{"compound": "Hg3Pt2Cs", "space_group": "P6/mmm", "method": "r2SCAN+rVV10", "modulus of rigidity [GPa]": 22, "elastic modulus (E) [GPa]": 59}
{"compound": "Al2NiCo", "space_group": "P4/mmm", "system": "without spin polarization", "method": "DFT-r2SCAN", "modulus of rigidity [GPa]": 95, "elastic modulus (E) [GPa]": 243}
{"compound": "alpha-TiNBr", "method": "r2SCAN+rVV10", "modulus of rigidity [GPa]": 35, "elastic modulus (E) [GPa]": 86}
{"compound": "Fe2MgP2", "space_group": "I4/mmm", "method": "DFT-r2SCAN", "modulus of rigidity [GPa]": 86.3, "elastic modulus (E) [GPa]": 204}
{"compound": "PtTl2S2", "space_group": "Pbam", "method": "r2SCAN+rVV10", "modulus of rigidity [GPa]": 11, "elastic modulus (E) [GPa]": 30}
{"compound": "LaNF", "space_group": "C2/m", "method": "r2SCAN+rVV10", "modulus of rigidity [GPa]": 58.3, "elastic modulus (E) [GPa]": 150}
{"compound": "Al2CoCr2Si4", "space_group": "I4/mmm", "method": "DFT-r2SCAN", "modulus of rigidity [GPa]": 145, "elastic modulus (E) [GPa]": 345}
{"compound": "HoHfTa3C5", "space_group": "R3m", "method": "DFT-PBE", "modulus of rigidity [GPa]": 193.5, "elastic modulus (E) [GPa]": 465}
{"compound": "Pb8InRb5", "space_group": "R-3m", "method": "r2SCAN+rVV10", "modulus of rigidity [GPa]": 8, "elastic modulus (E) [GPa]": 20}
{"compound": "SnMgBa", "space_group": "P4/nmm", "method": "DFT-r2SCAN", "modulus of rigidity [GPa]": 22, "elastic modulus (E) [GPa]": 55}
{"compound": "Re2B3", "space_group": "R3m", "method": "DFT-r2SCAN", "modulus of rigidity [GPa]": 273, "elastic modulus (E) [GPa]": 652}
{"compound": "PbSb2Te4", "space_group": "R-3m", "method": "r2SCAN+rVV10", "modulus of rigidity [GPa]": 22, "elastic modulus (E) [GPa]": 54}
{"compound": "IrRuCrO6", "space_group": "P42nm", "method": "DFT-r2SCAN", "modulus of rigidity [GPa]": 110, "elastic modulus (E) [GPa]": 290}
{"compound": "VS", "space_group": "I41md", "method": "DFT-PBE", "modulus of rigidity [GPa]": 109.6, "elastic modulus (E) [GPa]": 270}
{"compound": "FeMo2B2", "space_group": "P4/mbm", "method": "DFT-r2SCAN", "modulus of rigidity [GPa]": 186, "elastic modulus (E) [GPa]": 460}
{"compound": "In2Pt8P", "space_group": "P4/mmm", "method": "DFT-r2SCAN", "modulus of rigidity [GPa]": 68, "elastic modulus (E) [GPa]": 186}
{"compound": "Ba2V5O9", "space_group": "P4/mmm", "method": "DFT-PBE", "modulus of rigidity [GPa]": 118.4, "elastic modulus (E) [GPa]": 292}
{"compound": "Ta2CaBaO6", "space_group": "P4/mmm", "method": "DFT-r2SCAN", "modulus of rigidity [GPa]": 81, "elastic modulus (E) [GPa]": 213}
{"compound": "ScLu2Te3", "space_group": "R-3", "method": "DFT-r2SCAN", "modulus of rigidity [GPa]": 32.4, "elastic modulus (E) [GPa]": 83}
{"compound": "Sr2C3ON4(CO3)", "space_group": "P1", "method": "r2SCAN+rVV10", "modulus of rigidity [GPa]": 31, "elastic modulus (E) [GPa]": 81}
{"compound": "AuEuGe", "space_group": "Imm2", "method": "DFT-r2SCAN", "modulus of rigidity [GPa]": 39, "elastic modulus (E) [GPa]": 100}
{"compound": "CeS", "space_group": "Fm-3m", "method": "DFT-PBE", "modulus of rigidity [GPa]": 52, "elastic modulus (E) [GPa]": 130}
{"compound": "C14 Be2V", "method": "DFT-r2SCAN", "modulus of rigidity [GPa]": 135.2, "elastic modulus (E) [GPa]": 314}
{"compound": "TaBaO2F3", "space_group": "P21", "method": "r2SCAN+rVV10", "modulus of rigidity [GPa]": 26, "elastic modulus (E) [GPa]": 68}